First-principles data

PBEsol run on wurtzite-type AlN with indium substituted on 8.33% of the cation sites, (0001) film, ε_xx = ε_yy = +1%, single SQS cell (Al44In4N48), single ferroelectric domain (remark: not checked against measurements) finished: elastic constant C11 = 342 GPa, elastic constant C12 = 119 GPa, elastic constant C13 = 104 GPa, elastic constant C33 = 319 GPa, elastic constant C44 = 106 GPa
HSE06 ΔSCF on r2SCAN+rVV10 geometries run on a-Si3N4 with 4.3 NH2/nm² and 4.3 NH/nm², C atom (in C6H18HfN3; bonded to 3 H and N; one of 6 alike) of the adsorbed product of the step N-H* + Hf(NMe2)4 → N-Hf(NMe2)3* + HNMe2, at a coverage of 0.86/nm² (remark: not checked against measurements; one small patch, and a learned potential made the glass; the surface is metastable, as it has a lower form; the product may have lower forms) finished: core-level C 1s binding-energy shift (relative to C bonded to 3 H and N in gaseous Hf(NMe2)4) = -1.08 eV
HISS run on substitutional N on the O site in amorphous In-Ga-O (In:Ga = 1:5), at an O position whose bonds measured 1.83 and 1.85 Å to Ga and 2.13 Å to In before the defect was introduced (remark: a learned potential made the glass; not checked against measurements, and a related check on crystals missed; one site in one model) finished: reaction energy of filling the O vacancy (negative if favourable) (from ½N2, charge 0 when empty and -1 when filled, Fermi level at the conduction band minimum) = -1.29 eV, reaction energy of filling the O vacancy (negative if favourable) (from ½N2, charge +2 when empty and -1 when filled, Fermi level at the conduction band minimum) = -4.12 eV
HSE06 run on zircon-type ZrSiO4, silicon vacancy defect (v(Si)), charge -3, spin 1/2, about Cs symmetry, nucleus: Zr with 8 O at 1.98 to 2.41 Å, 2.15 Å from the atom with the most spin (remark: this charge is never the stable one; the isotropic part is numerically unsure by about 3 MHz; the isotropic part lacks core polarization) finished: isotropic ⁹¹Zr hyperfine coupling a = -3.74 MHz
HSE06 ΔSCF on r2SCAN+rVV10 geometries run on bare alpha-Al2O3 (0001), surface Al atom (bonded to 3 O, and to Se of the adsorbate; 0.6 Å above the adsorbate-free surface's top heavy atom) beside reacted H2Se (split into HSe (on Al) and H (on O)), at a coverage of 0.73/nm² (remark: its lab check passed, but had no case like this; other products may be lower) finished: core-level Al 2p3/2 binding-energy shift (relative to the substrate's own line) = -0.27 eV
B3LYP-D4/C-PCM with no outer waters run on [Ga(C2H4NO2)(OH)(H2O)3]⁺(aq), octahedral, singlet, ligand bound by 1 amine N and 1 carboxyl O; ligand, in any protonation state: glycinate finished: highest harmonic wavenumber = 3818 cm-1
r2SCAN run on HfO2 (amorphous) contacted on both sides by TiN(001), O atom (bonded to 1 Al at 1.86 Å and 2 Hf at 2.02 to 2.14 Å; bonded to the added Al; 2.1 Å into the amorphous HfO2 from the electrode's outer plane) at Al on Ti's site (0.3 Å outside the electrode's outer plane) in a stack (remark: one small model of the interface; the stack has a lower, rebuilt form) finished: Bader charge of O (ground state) = -1.47 e, gain of electrons on the atom with a core hole (in the bands within about 1 eV of the Fermi level) = 0.00
HSE06+rVV10 on r2SCAN+rVV10 geometries run on one Ta atom on free-standing monolayer 1T-PtSe2 with one Pt vacancy (remark: not checked against measurements; may not be converged; the atom pulls one of the sheet's from its place; from below, a trap on the path costs more to leave) finished: barrier to pass through the sheet from where it lands (from above) = 3.84 eV, barrier to pass through the sheet from where it lands (from below) = 1.01 eV